{"compound": "amorphous mixed oxide of indium, gallium and zinc in the atomic proportions 2:1:1", "system": "O atom (bonded to 1 In and 2 Ga; 2.91 Å from the defect) at interstitial H (charge -1; as a hydroxyl; nearest metals In at 2.8 Å, In at 2.8 Å, In at 2.9 Å, In at 3.0 Å and In at 3.1 Å)", "method": "HSE06 on r2SCAN geometries", "remark": "such values missed their lab check; a learned potential made the glass; it may ionize in a larger cell; metals trap two of the electrons, and in HSE06 such forms are almost never as stable as charge +1; includes a lasting rearrangement of the glass", "quadrupole coupling C_Q of ¹⁷O [MHz]": 5.19}
{"compound": "amorphous mixed oxide of indium, gallium and zinc in the atomic proportions 5:1:6", "system": "O atom (bonded to 2 In and 2 Zn at 1.94 to 2.18 Å), defect-free, quenched sample 4", "method": "r2SCAN with semicore states", "remark": "such values missed their lab check; a learned potential made the glass", "quadrupole coupling C_Q of ¹⁷O [MHz]": 1.10}
{"compound": "InGaZnO4 (amorphous, low density, 5.24 g/cm³)", "system": "O atom (neighbours Ga at 1.84 Å (which has 4 O), Zn at 1.85 Å (3 O), Zn at 1.90 Å (3 O); 2.82 Å from the defect) at an O vacancy (charge 0; the missing O was bonded to 1 In and 3 Zn; nearest metals Zn at 1.8 Å, In at 1.9 Å, Zn at 2.3 Å and Zn at 2.7 Å)", "method": "r2SCAN meta-GGA", "remark": "such values missed their lab check; a learned potential made the glass", "quadrupole coupling C_Q of ¹⁷O [MHz]": 5.48, "field-gradient asymmetry η": 0.27}
{"compound": "a-In-Ga-O (cation ratio In:Ga = 1:5)", "system": "O atom (bonded to 3 Ga; 3.55 Å from the defect) at interstitial H (charge -1; as a hydroxyl; nearest metals Ga at 2.5 Å, Ga at 2.5 Å, Ga at 2.7 Å, Ga at 3.0 Å and Ga at 3.1 Å)", "method": "HSE06 on r2SCAN geometries", "remark": "such values missed their lab check; a learned potential made the glass; metals trap two of the electrons, and in HSE06 such forms are almost never as stable as charge +1; includes a lasting rearrangement of the glass", "quadrupole coupling C_Q of ¹⁷O [MHz]": 6.88}
{"compound": "amorphous mixed oxide of indium, gallium and zinc in the atomic proportions 2:1:3", "system": "O atom (bonded to 1 In and 3 Zn at 1.96 to 2.12 Å), defect-free, quenched sample 1", "method": "r2SCAN meta-GGA", "remark": "such values missed their lab check; a learned potential made the glass", "quadrupole coupling C_Q of ¹⁷O [MHz]": 1.64, "field-gradient asymmetry η": 0.26}
{"compound": "amorphous mixed oxide of indium, gallium and zinc in the atomic proportions 4:1:1", "system": "O atom (bonded to 2 In and 1 Ga; 2.81 Å from the defect) at an O vacancy (charge 0; the missing O was bonded to 2 In and 2 Ga; nearest metals Ga at 1.5 Å, Ga at 1.7 Å, In at 2.3 Å, In at 2.4 Å and Ga at 3.4 Å)", "method": "r2SCAN meta-GGA", "remark": "such values missed their lab check; a learned potential made the glass; the structure isn't a minimum in HSE06", "quadrupole coupling C_Q of ¹⁷O [MHz]": 4.17, "field-gradient asymmetry η": 0.76}
{"compound": "a-In-Zn-O (cation ratio In:Zn = 1:2)", "system": "O atom (bonded to 3 In and 1 Zn; 2.97 Å from the defect) at interstitial H (charge +1; as a hydroxyl; nearest metals Zn at 2.5 Å, In at 2.5 Å, In at 2.7 Å, In at 2.7 Å and In at 2.8 Å)", "method": "HSE06 on r2SCAN geometries", "remark": "such values missed their lab check; a learned potential made the glass", "quadrupole coupling C_Q of ¹⁷O [MHz]": 2.73}
{"compound": "amorphous mixed oxide of indium, gallium and zinc in the atomic proportions 2:1:2", "system": "O atom (bonded to 2 In, 1 Ga and 1 Zn; 3.22 Å from the defect) at an O vacancy holding one H (charge -1; as H on metal; the missing O was bonded to 3 In and 1 Ga; nearest metals Ga at 1.6 Å, In at 2.2 Å, In at 2.4 Å, In at 2.5 Å and Ga at 3.4 Å)", "method": "HSE06 on r2SCAN geometries", "remark": "such values missed their lab check; a learned potential made the glass; the structure isn't a minimum in HSE06; it may ionize in a larger cell; metals trap two of the electrons, and in HSE06 such forms are almost never as stable as charge +1", "quadrupole coupling C_Q of ¹⁷O [MHz]": 2.30}
{"compound": "a-In-Ga-O (cation ratio In:Ga = 3:1)", "system": "O atom (bonded to 3 In; 2.83 Å from the defect) at interstitial H (charge -1; as H on metal; nearest metals In at 1.9 Å, In at 2.0 Å, Ga at 2.8 Å, Ga at 3.2 Å and In at 3.4 Å)", "method": "LAK on r2SCAN geometries", "remark": "such values missed their lab check; a learned potential made the glass; usually not the lowest form at this charge", "quadrupole coupling C_Q of ¹⁷O [MHz]": 4.11}
{"compound": "amorphous mixed oxide of indium, gallium and zinc in the atomic proportions 3:1:2", "system": "O atom (bonded to 1 In, 1 Ga and 1 Zn; 3.69 Å from the defect) at an O vacancy (charge 0; the missing O was bonded to 3 In; nearest metals In at 1.3 Å, In at 1.9 Å, In at 2.6 Å, In at 3.6 Å and Zn at 3.8 Å)", "method": "LAK on r2SCAN geometries", "remark": "such values missed their lab check; a learned potential made the glass", "quadrupole coupling C_Q of ¹⁷O [MHz]": -4.17}
{"compound": "amorphous mixed oxide of indium, gallium and zinc in the atomic proportions 2:2:1", "system": "O atom (bonded to 2 Ga and 1 Zn at 1.85 to 2.00 Å), defect-free, quenched sample 1", "method": "HSE06 on r2SCAN geometries", "remark": "such values missed their lab check; a learned potential made the glass", "quadrupole coupling C_Q of ¹⁷O [MHz]": 5.36}
{"compound": "amorphous mixed oxide of indium, gallium and zinc in the atomic proportions 1:3:2", "system": "O atom (bonded to 1 Ga and 3 Zn at 1.87 to 2.15 Å), defect-free, quenched sample 1", "method": "LAK on r2SCAN geometries", "remark": "such values missed their lab check; a learned potential made the glass", "quadrupole coupling C_Q of ¹⁷O [MHz]": -3.01}
{"compound": "glassy Ga2O3", "system": "O atom (bonded to 3 Ga; 2.61 Å from the defect) at an O vacancy holding one H (charge -1; as H on metal; the missing O was bonded to 3 Ga; nearest metals Ga at 1.1 Å, Ga at 1.6 Å, Ga at 2.5 Å, Ga at 3.1 Å and Ga at 3.4 Å)", "method": "r2SCAN meta-GGA", "remark": "such values missed their lab check; a learned potential made the glass; metals trap two of the electrons, and in HSE06 such forms are almost never as stable as charge +1", "quadrupole coupling C_Q of ¹⁷O [MHz]": 5.53, "field-gradient asymmetry η": 0.60}
{"compound": "amorphous mixed oxide of indium, gallium and zinc in the atomic proportions 1:2:1", "system": "O atom (bonded to 1 Ga and 2 Zn; 2.91 Å from the defect) at an O vacancy holding one H (charge -1; as H on metal; the missing O was bonded to 3 Ga; nearest metals In at 1.6 Å, Zn at 1.7 Å, In at 2.6 Å, Ga at 2.7 Å and Zn at 3.9 Å)", "method": "r2SCAN meta-GGA", "remark": "such values missed their lab check; a learned potential made the glass; metals trap two of the electrons, and in HSE06 such forms are almost never as stable as charge +1", "quadrupole coupling C_Q of ¹⁷O [MHz]": 3.83, "field-gradient asymmetry η": 0.80}
{"compound": "glassy In2O3", "system": "O atom (bonded to 4 In; 3.66 Å from the defect) at an O vacancy holding one H (charge +1; as H on metal; the missing O was bonded to 3 In; nearest metals In at 1.6 Å, In at 2.2 Å, In at 2.4 Å, In at 3.1 Å and In at 3.8 Å)", "method": "LAK on r2SCAN geometries", "remark": "such values missed their lab check; a learned potential made the glass; includes a lasting rearrangement of the glass", "quadrupole coupling C_Q of ¹⁷O [MHz]": 2.97}
{"compound": "amorphous In-Ga-Zn oxide (In:Ga:Zn = 2:3:1)", "system": "O atom (bonded to 2 Ga and 1 Zn at 1.82 to 2.00 Å), defect-free, quenched sample 2", "method": "HSE06 on r2SCAN geometries", "remark": "such values missed their lab check; a learned potential made the glass", "quadrupole coupling C_Q of ¹⁷O [MHz]": 6.62}
{"compound": "amorphous In-Ga-Zn oxide (In:Ga:Zn = 4:2:3)", "system": "O atom (bonded to 1 In and 2 Ga; 3.44 Å from the defect) at interstitial H (charge -1; as a hydroxyl; nearest metals Zn at 2.5 Å, In at 2.7 Å, In at 2.7 Å, In at 2.9 Å and Ga at 3.1 Å)", "method": "LAK on r2SCAN geometries", "remark": "such values missed their lab check; a learned potential made the glass; it may ionize in a larger cell; metals trap two of the electrons, and in HSE06 such forms are almost never as stable as charge +1", "quadrupole coupling C_Q of ¹⁷O [MHz]": 4.73}
{"compound": "amorphous mixed oxide of indium, gallium and zinc in the atomic proportions 1:1:2", "system": "O atom (bonded to 1 Ga and 2 Zn at 1.84 to 1.93 Å) (the higher in coupling of 2 such), defect-free, quenched sample 5", "method": "r2SCAN with semicore states", "remark": "such values missed their lab check; a learned potential made the glass", "quadrupole coupling C_Q of ¹⁷O [MHz]": 4.40}
{"compound": "amorphous mixed oxide of indium, gallium and zinc in the atomic proportions 1:1:4", "system": "O atom (bonded to 1 Ga and 3 Zn at 1.86 to 2.03 Å), defect-free, quenched sample 3", "method": "r2SCAN with semicore states", "remark": "such values missed their lab check; a learned potential made the glass", "quadrupole coupling C_Q of ¹⁷O [MHz]": -2.66}
{"compound": "amorphous mixed oxide of indium, gallium and zinc in the atomic proportions 1:4:1", "system": "O atom (bonded to 1 In, 1 Ga and 2 Zn; 3.33 Å from the defect) at an O vacancy holding two H (charge 0; as two H on metals; the missing O was bonded to 3 Ga; nearest metals Ga at 1.8 Å, Ga at 2.0 Å, Ga at 2.4 Å, Ga at 2.8 Å and Zn at 3.2 Å)", "method": "LAK on r2SCAN geometries", "remark": "such values missed their lab check; a learned potential made the glass", "quadrupole coupling C_Q of ¹⁷O [MHz]": -2.78}
{"compound": "amorphous In-Ga-Zn oxide (In:Ga:Zn = 3:1:1)", "system": "O atom (bonded to 2 In and 1 Ga; 2.77 Å from the defect) at interstitial H (charge -1; as H on metal; nearest metals Zn at 1.7 Å, In at 1.9 Å, In at 3.0 Å, In at 3.3 Å and Ga at 3.4 Å)", "method": "r2SCAN meta-GGA", "remark": "such values missed their lab check; a learned potential made the glass; usually not the lowest form at this charge", "quadrupole coupling C_Q of ¹⁷O [MHz]": 4.77, "field-gradient asymmetry η": 0.27}
{"compound": "amorphous In-Ga-Zn oxide (In:Ga:Zn = 5:1:3)", "system": "O atom (bonded to 2 In and 2 Zn; 2.63 Å from the defect) at an O vacancy (charge 0; the missing O was bonded to 4 In; nearest metals In at 1.7 Å, In at 1.9 Å, In at 2.1 Å, In at 2.6 Å and Zn at 3.2 Å)", "method": "r2SCAN meta-GGA", "remark": "such values missed their lab check; a learned potential made the glass; it may ionize in a larger cell", "quadrupole coupling C_Q of ¹⁷O [MHz]": 1.43, "field-gradient asymmetry η": 0.80}
{"compound": "a-In-Ga-O (cation ratio In:Ga = 1:1)", "system": "O atom (bonded to 2 In and 2 Ga; 3.25 Å from the defect) at an O vacancy holding two H (charge +2; as one H on metal and a hydroxyl; the missing O was bonded to 1 In and 2 Ga; nearest metals In at 2.0 Å, Ga at 2.2 Å, Ga at 2.2 Å, Ga at 3.2 Å and In at 3.3 Å)", "method": "LAK on r2SCAN geometries", "remark": "such values missed their lab check; a learned potential made the glass; the structure isn't a minimum in HSE06", "quadrupole coupling C_Q of ¹⁷O [MHz]": -1.72}
{"compound": "amorphous In-Zn oxide (In:Zn = 1:1)", "system": "O atom (of a hydroxyl; neighbours Zn at 2.17 Å (which has 5 O), In at 2.28 Å (6 O), In at 2.30 Å (6 O); H at 0.972 Å; 0.97 Å from the defect) at interstitial H (charge -1; as a hydroxyl; nearest metals In at 2.3 Å, In at 2.7 Å, Zn at 2.8 Å, In at 2.8 Å and Zn at 3.0 Å)", "method": "r2SCAN meta-GGA", "remark": "such values missed their lab check; a learned potential made the glass; it may ionize in a larger cell; metals trap two of the electrons, and in HSE06 such forms are almost never as stable as charge +1; includes a lasting rearrangement of the glass", "quadrupole coupling C_Q of ¹⁷O [MHz]": -6.53, "field-gradient asymmetry η": 0.47}